r2SCAN run on cubic HfPd₂Zn in Fm-3m, No. 225 (remark: metallic, and in good metals electrons carry most of the heat) finished: bulk over shear modulus = 4.86, longitudinal sound speed = 4.21 km/s, transverse sound speed = 1.69 km/s, mean sound speed = 1.92 km/s, Debye temperature = 226 K, minimum lattice thermal conductivity = 0.67 W/(m K)
r2SCAN run on tetragonal Mg₂AgGa₉ in P4/mmm, No. 123 finished: width of hyperbolic range = 0.00 eV, mean interband ε2 from 800 to 2500 nm = 104
r2SCAN run on monoclinic Mg₅Zn₄ in C2/m, No. 12 finished: mean Bader basin volume (Mg) = 7.9 Å³, mean Bader basin volume (Zn) = 33.1 Å³
r2SCAN run on monoclinic RuGa in C2/m, No. 12 finished: states at the Fermi level per eV per atom of its element (Ru 4d) = 0.57, states at the Fermi level per eV per atom of its element (Ga 4s) = 0.027, states at the Fermi level per eV per atom of its element (Ga 4p) = 0.11
r2SCAN run on monoclinic Ni₁₉Si₁₂ in C2, No. 5 finished: nearest neighbours (Ni–Si) = 2.25 Å
HSE06 run on rhombohedral Ba₂MnMoO₆ in R-3m, No. 166 finished: computed least direct gap = 1.90 eV
HSE06 run on triclinic C₁₇H₁₇BrO₃ in P-1, No. 2 finished: computed least direct gap = 4.64 eV, computed band gap with spin-orbit coupling = 4.58 eV
r2SCAN run on tetragonal TiCo₅Ga₄ in P4/mmm, No. 123 finished: volume = 12 Å³/atom
r2SCAN run on tetragonal DyRu₂P₂ in I4/mmm, No. 139 finished: states at the Fermi level = 0.37 per eV per atom
r2SCAN+rVV10 run on rhombohedral ordered FrBr₀.₃₇₅Cl₀.₆₂₅ in R-3m, No. 166 finished: volume = 46 Å³/atom
r2SCAN+rVV10 run on rhombohedral Rb₄LaCe₃S₈ in R-3m, No. 166 finished: mean Bader basin volume (Rb) = 28.3 Å³, mean Bader basin volume (La) = 21.5 Å³, mean Bader basin volume (Ce) = 20.8 Å³, mean Bader basin volume (S) = 34.9 Å³
r2SCAN run on tetragonal ScMgNi₂ in P4/mmm, No. 123 (remark: metallic, and in good metals electrons carry most of the heat) finished: bulk over shear modulus = 2.38, longitudinal sound speed = 5.51 km/s, transverse sound speed = 2.86 km/s, mean sound speed = 3.20 km/s, Debye temperature = 388 K, minimum lattice thermal conductivity = 1.0 W/(m K)
HSE06 run on rhombohedral NiCo₂PdTe₆ in R3, No. 146 finished: computed band gap = 0.0 eV
r2SCAN+rVV10 run on monoclinic AgMg₂InSe₄ in Cm, No. 8 finished: electron density of states mass = 0.15 m_e, effective density of conduction states at 300 K = 1.5e+18 per cm³, distance to the next conduction band = 1.76 eV, hole mass = 0.81 m_e, hole density of states mass = 2.4 m_e, effective density of valence states at 300 K = 9.5e+19 per cm³
r2SCAN run on tetragonal trinickel disulfide (Ni₃S₂) in P-42₁m, No. 113 finished: formation energy = -0.4 eV/atom [expt.: Ni3S2 (R32): formation enthalpy -47.5 kcal/mol (298 K, H2-H2S equilibrium)]
r2SCAN+U run on YMnPaO6 in P312 finished: magnetic moment = 0.0 μB/atom